Ir on Si's site in 4H-SiC (P63mc) (on the hexagonal site of Si, net spin 2 μB at charge -1 and 3 μB at charge -2) was studied in DD-r2SCAN (remark: such values missed their lab check), where its vertical emission energy if radiative (electron capture at charge -1) equals 0.28 eV, its vertical photoionization energy (electron release from charge -2) equals 0.86 eV, its vertical emission energy if radiative (hole capture at charge -2) equals 2.64 eV and its vertical photoionization energy (hole release from charge -1) equals 3.22 eV.
A Pd substitutional on Hf in monoclinic HfO2 (spin state with total moment 1 μB for defect charge +1 and 0 μB for defect charge 0) was studied in DD-r2SCAN (remark: such values missed their lab check), where its vertical emission energy if radiative (electron capture at charge +1) equals 4.49 eV.
Mg on Si's site next to a vacancy of N in beta-Si3N4 (P63/m) (on the N site with 3 Si neighbours at a mean 1.74 Å, net spin 1 μB at charge -2 and 0 μB at charge -3) was studied in DD-r2SCAN (remark: the pair isn't bound at some charges; such values missed their lab check), where its vertical emission energy if radiative (electron capture at charge -2) equals 0.54 eV, its vertical photoionization energy (electron release from charge -3) equals 2.23 eV, its vertical emission energy if radiative (hole capture at charge -3) equals 4.72 eV and its vertical photoionization energy (hole release from charge -2) equals 6.41 eV.
A Si vacancy paired with a substitutional In atom in diamond cubic Si (Fd-3m, cubic) (spin state with total moment 0 μB for defect charge +1 and 1 μB for defect charge 0) was studied in HISS (remark: it has rearranged away from the named sites; such values missed their lab check), where its vertical emission energy if radiative (electron capture at charge +1) equals 0.89 eV, its vertical photoionization energy (electron release from charge 0) equals 0.98 eV, its vertical emission energy if radiative (hole capture at charge 0) equals 0.44 eV and its vertical photoionization energy (hole release from charge +1) equals 0.53 eV.
Within DD-r2SCAN, a N substitutional on O in InGaZnO4 (P2/m, monoclinic) (ordered cation arrangement, at the O site with 2 Ga and 2 Zn nearest neighbours, mean distance 1.99 Å, net magnetization 2 μB in charge state +1 and 1 μB in charge state 0, metastable structure in charge state 0) (remark: one charge is never the lowest (negative U); such values missed their lab check) is found to have a vertical emission energy if radiative (electron capture at charge +1) of 1.74 eV, a vertical photoionization energy (electron release from charge 0) of 3.55 eV, a vertical emission energy if radiative (hole capture at charge 0) of 0.53 eV and a vertical photoionization energy (hole release from charge +1) of 2.35 eV.
A N vacancy paired with a Li substitutional on Ga in hexagonal GaN (spin state with total moment 0 μB for defect charge +1 and 1 μB for defect charge 0) was studied in hybrid DFT (HSE06) (remark: one charge is never the lowest (negative U); such energies were too low in their lab check), where its vertical emission energy if radiative (electron capture at charge +1) equals 0.77 eV, its vertical photoionization energy (electron release from charge 0) equals 2.76 eV, its vertical emission energy if radiative (hole capture at charge 0) equals 0.45 eV and its vertical photoionization energy (hole release from charge +1) equals 2.44 eV.
S on O's site in monoclinic ZrO2 (P21/c) (on the O site with 3 Zr neighbours at a mean 2.09 Å, net spin 0 μB at charge +2 and 1 μB at charge +1) was studied in hybrid DFT (HSE06) (remark: it has rearranged away from the named sites; one charge is never the lowest (negative U); such energies were too low in their lab check), where its vertical emission energy if radiative (electron capture at charge +2) equals 0.55 eV and its vertical photoionization energy (electron release from charge +1) equals 4.96 eV.
Within DFT (r2SCAN), a Te substitutional on O in low quartz (SiO2) (spin state with total moment 1 μB for defect charge +3 and 2 μB for defect charge +2) (remark: it has rearranged away from the named sites; a lower electronic state was found; an unsure charge correction; one charge would lose its carrier to a band; such energies were too low in their lab check) is found to have a vertical emission energy if radiative (electron capture at charge +3) of 4.64 eV and a vertical photoionization energy (hole release from charge +3) of 1.97 eV.
Within HISS, a Te substitutional on O in β-Ga2O3 (O site type: 3 × Ga at mean 1.91 Å, spin polarization 0 μB at q = +6 and 1 μB at q = +5, metastable minimum used for q = +6) (remark: it has rearranged away from the named sites; the same atoms are lower as another defect; one charge is never the lowest (negative U); an unsure charge correction; the host also self-traps holes; such values missed their lab check) is found to have a vertical emission energy if radiative (hole capture at charge +5) of 0.08 eV and a vertical photoionization energy (hole release from charge +6) of 4.09 eV.
Within HISS, C on Ge's site next to interstitial H in diamond-cubic Ge (Fd-3m) (net spin 1 μB at charge 0 and 0 μB at charge -1, in a metastable form at charge 0) (remark: it has rearranged away from the named sites; such values missed their lab check) is found to have a vertical emission energy if radiative (electron capture at charge 0) of 0.33 eV and a vertical photoionization energy (hole release from charge 0) of 0.73 eV.
A substitutional F atom in cubic diamond (C) (spin state with total moment 0 μB for defect charge +1 and 1 μB for defect charge 0) was studied in DD-r2SCAN (remark: such values missed their lab check), where its vertical emission energy if radiative (electron capture at charge +1) equals 4.07 eV, its vertical photoionization energy (electron release from charge 0) equals 4.59 eV, its vertical emission energy if radiative (hole capture at charge 0) equals 0.99 eV and its vertical photoionization energy (hole release from charge +1) equals 1.52 eV.
Within hybrid DFT (HSE06), a Ga substitutional on Hf in ordered Hf0.5Zr0.5O2 (Pc, monoclinic) (spin state with total moment 1 μB for defect charge -2 and 0 μB for defect charge -3) (remark: one charge is never the lowest (negative U); the same atoms are lower as another defect; the host also self-traps holes; such energies were too low in their lab check) is found to have a vertical emission energy if radiative (hole capture at charge -3) of 3.78 eV.
Within HISS, Mn on La's site in hexagonal La2O3 (P-3m1) (net spin 2 μB at charge +2 and 3 μB at charge +1) (remark: one charge is never the lowest (negative U); such values missed their lab check) is found to have a vertical emission energy if radiative (electron capture at charge +2) of 2.57 eV and a vertical photoionization energy (electron release from charge +1) of 5.77 eV.
An O vacancy in sinoite (Si2N2O) (spin state with total moment 1 μB for defect charge +1 and 0 μB for defect charge 0) was studied in hybrid DFT (HSE06) (remark: one charge is never the lowest (negative U); such energies were too low in their lab check), where its vertical emission energy if radiative (electron capture at charge +1) equals 3.77 eV and its vertical photoionization energy (hole release from charge +1) equals 2.82 eV.
Within DFT (r2SCAN), interstitial C in wurtzite AlN (P63mc) (net spin 0 μB at charge +2 and 1 μB at charge +1, in a metastable form at charge +2) (remark: such energies were too low in their lab check) is found to have a vertical emission energy if radiative (electron capture at charge +2) of 1.99 eV, a vertical photoionization energy (electron release from charge +1) of 4.59 eV, a vertical emission energy if radiative (hole capture at charge +1) of 0.32 eV and a vertical photoionization energy (hole release from charge +2) of 2.91 eV.
Within hybrid DFT (HSE06), an As vacancy in ZB GaAs (spin state with total moment 0 μB for defect charge +3 and 1 μB for defect charge +2) (remark: one charge is never the lowest (negative U); such energies were too low in their lab check) is found to have a vertical emission energy if radiative (electron capture at charge +3) of 0.78 eV and a vertical photoionization energy (hole release from charge +3) of 0.57 eV.